Q: What does rev-vdW-DF2 give for SiH<sub>2</sub>I<sub>2</sub> adsorbed on an IrSi(011) slab (axes b < a < c), Si-terminated and precovered with 8.3 I per nm² (1.57 nm² of surface per periodic cell)?
A: The adsorbate I–Si bond length is 2.46 Å and the adsorbate Si–H bond length is 1.49 Å.